Computed values

With rev-vdW-DF2, we obtain for the reaction Mo((CH3)3CN)2(NH2)* → Mo((CH3)3CNH)((CH3)3CN)(NH)* on Mo/N-terminated β-Mo2N(001) (remark: the program warned about an electronic state) a N-H distance in the transition state (breaking bond) of 1.32 Å, a N-H distance in the transition state (forming bond) of 1.33 Å, a magnitude of the transition state's imaginary frequency (rigid slab) of 1685 cm-1, a net Bader charge on the adsorbate in the transition state of -1.09 e and a zero-point correction to the forward barrier of -0.17 eV.

With rev-vdW-DF2, we obtain for *Ti(NH)Br → *TiNBr + *H on the N/Ti-terminated TiN(100) facet (remark: the barrier may be too low, as DFT didn't follow the whole path) a N-H distance in the transition state (breaking bond) of 1.44 Å, a magnitude of the transition state's imaginary frequency (rigid slab) of 1209 cm-1, a net Bader charge on the adsorbate in the transition state of -0.56 e and a zero-point correction to the forward barrier of -0.10 eV.

Calculations on the splitting of adsorbed Ta(CH₃)₂(NH₃)Cl₂ into adsorbed Ta(CH₃)₂(NH₂)Cl₂ and one hydrogen adatom on the nitrogen-terminated (101̄1) plane of epsilon-phase TaN with rev-vdW-DF2 (remark: further bonds break past the saddle) yield a N-H distance in the transition state (breaking bond) of 1.52 Å, a magnitude of the transition state's imaginary frequency (rigid slab) of 906 cm-1, a net Bader charge on the adsorbate in the transition state of -0.16 e and a zero-point correction to the forward barrier of -0.19 eV.

With rev-vdW-DF2, we obtain for N₂H₄* + F* → NH₂NH* + HF* on Ru(0001) a N-H distance in the transition state (breaking bond) of 1.68 Å, a H-F distance in the transition state (forming bond) of 0.98 Å, a magnitude of the transition state's imaginary frequency (rigid slab) of 128 cm-1, a net Bader charge on the adsorbate in the transition state of -0.35 e and a zero-point correction to the forward barrier of -0.07 eV.

Calculations on the dissociation of adsorbed N₂H₄ into adsorbed NH₂NH and H on Rh(111) with rev-vdW-DF2 yield a N-H distance in the transition state (breaking bond) of 1.57 Å, a magnitude of the transition state's imaginary frequency (rigid slab) of 815 cm-1, a net Bader charge on the adsorbate in the transition state of 0.00 e and a zero-point correction to the forward barrier of -0.22 eV.

Calculations on *N₂H₄ → *NH₂NH + *H on (CH₃)₃CN*-precovered Mo(110), 1.7 (CH₃)₃CN* nm⁻² (cell cross-section 1.75 nm^2) with rev-vdW-DF2 yield a N-H distance in the transition state (breaking bond) of 1.31 Å, a magnitude of the transition state's imaginary frequency (rigid slab) of 1216 cm-1, a net Bader charge on the adsorbate in the transition state of -0.32 e and a zero-point correction to the forward barrier of -0.18 eV.

Calculations on the reaction NH* + O* → OH* + N* on Mo/Si-terminated tetragonal MoSi2(110) with rev-vdW-DF2 yield a N-H distance in the transition state (breaking bond) of 1.28 Å, a H-O distance in the transition state (forming bond) of 1.31 Å, a magnitude of the transition state's imaginary frequency (rigid slab) of 1455 cm-1, a net Bader charge on the adsorbate in the transition state of -2.75 e and a zero-point correction to the forward barrier of -0.11 eV.

With rev-vdW-DF2, we obtain for *CH₃CH(CH₃)NH₂ → *CH₃CH(CH₃)NH + *H on the Al/Ni-terminated NiAl(110) facet a N-H distance in the transition state (breaking bond) of 1.69 Å, a magnitude of the transition state's imaginary frequency (rigid slab) of 534 cm-1, a net Bader charge on the adsorbate in the transition state of -0.64 e and a zero-point correction to the forward barrier of -0.24 eV.